Computed values

HSE06-D3(BJ)//r2SCAN+rVV10 with a CCSD(T) cluster correction run on otherwise H-terminated diamond (110) surface, reaction H(g) + NH2* → NH* + H2(g) (abstraction by a radical) at a surface C atom, a neighbouring C bears H, 1.07 nm² cell (remark: r2SCAN+rVV10 missed its lab check on barriers) finished: forward reaction barrier from the adsorbed state = 0.32 eV, transition-state energy relative to the separated reactants = 0.33 eV, reverse activation energy from the adsorbed products = 0.75 eV, overall reaction barrier, maximum energy rise from any state to a subsequent state, including product desorption = 0.33 eV